| formula | case | method | remark | volume of migration, defined as +∂E_m/∂p [Å³] | strain derivative of the migration barrier for biaxial strain in the (001) plane (tensile positive) [meV/%] | minimum strain derivative of the migration barrier over orientations, uniaxial stress along [100] (tensile strain positive) [meV/%] | max. dE_m/dε over orientations (uniaxial stress ∥ [100], tensile ε > 0) [meV/%] |
|---|---|---|---|---|---|---|---|
| hexagonal close-packed ruthenium | diffusion of Ru-site Ta via Ru vacancies, path: the lowest for long-range travel | r²SCAN | a rival form or path lies close; the same calculation in PBEsol missed its lab check | 3.0 | -81 | -66 | 25 |